At the r2SCAN+U level, CsCo(SeO4)2 (P-1) shows a m(Co) of 3.07 μ_B. At the r2SCAN+rVV10 level, RbMnNpS₄ (P2₁/m, monoclinic) shows a m(Mn) of 3.20 μ_B and a m(Np) of 3.29 μ_B. According to r2SCAN meta-GGA, LiPuRuRh (F4̄3m, cubic) has a m(Li) of 0.04 μ_B, a m(Pu) of 4.42 μ_B, a m(Ru) of -0.76 μ_B and a m(Rh) of -0.36 μ_B. At the r2SCAN+rVV10 level, Na₂NbI₆ (R3̄, rhombohedral) shows a m(Nb) of 0.80 μ_B. According to r2SCAN+U, LiTiV2O6 (P1) has a m(Ti) of 0.05 μ_B. At the r2SCAN+rVV10 level, Li2ScNpTe4 (P2/m) shows a m(Sc) of 0.03 μ_B and a m(Np) of 3.80 μ_B. At the r2SCAN meta-GGA level, GdBi3V4O16 (C222) shows a m(Gd) of 6.88 μ_B. At the r2SCAN meta-GGA level, CeY2N3 (P-3m1) shows a m(Ce) of 0.54 μ_B. According to r2SCAN+rVV10, MnSeS (C2/m) has a m(Se) of -0.13 μ_B and a m(S) of -0.10 μ_B. According to r2SCAN meta-GGA, Li₄Sc₃USe₈ (R3̄m, rhombohedral) has a m(Sc) of 0.08 μ_B and a m(U) of 2.42 μ_B. At the r2SCAN+rVV10 level, RbAm₂Cl₆ (P3̄1m, trigonal) shows a m(Am) of 6.15 μ_B. At the r2SCAN+rVV10 level, Rb₂PuCl₅ (Pnma, orthorhombic) shows a m(Pu) of 4.72 μ_B. At the r2SCAN meta-GGA level, Fe4IrGa (P4/mmm) shows a m(Ir) of 0.85 μ_B and a m(Ga) of -0.11 μ_B. According to r2SCAN meta-GGA, Cr₄AuGaC₂ (P6̄m2, hexagonal) has a m(Au) of 0.08 μ_B and a m(Ga) of 0.09 μ_B. At the r2SCAN+rVV10 level, K₃CePu₂S₆ (C2/m, monoclinic) shows a m(Ce) of 1.01 μ_B and a m(Pu) of 4.74 μ_B. At the r2SCAN+U level, Co₆OF₁₁ (P1, triclinic) shows a m(O) of 0.36 μ_B. According to r2SCAN meta-GGA, Tl₃Cu₂PdF₉ (P3̄m1, trigonal) has a m(Cu) of 0.67 μ_B and a m(Pd) of -1.24 μ_B. According to r2SCAN meta-GGA, Ni₇Au (Fm3̄m, cubic) has a m(Au) of 0.12 μ_B. At the r2SCAN meta-GGA level, VMnNi₁₄ (P4/mmm, tetragonal) shows a m(V) of -0.90 μ_B and a m(Mn) of 3.56 μ_B. According to r2SCAN+U+rVV10, RbSrVBr6 (P-31c) has a m(V) of 1.86 μ_B. At the r2SCAN meta-GGA level, TiAgAu₄ (Pmmm, orthorhombic) shows a m(Ti) of 0.72 μ_B. At the r2SCAN meta-GGA level, PaNpO4 (P4/mmm) shows a m(Pa) of 0.26 μ_B and a m(Np) of 3.23 μ_B. At the r2SCAN meta-GGA level, Tl₂Zn₃RhF₁₂ (C2/m, monoclinic) shows a m(Rh) of 0.57 μ_B. According to r2SCAN meta-GGA, AlPuF₆ (Fm3̄m, cubic) has a m(Pu) of 4.39 μ_B.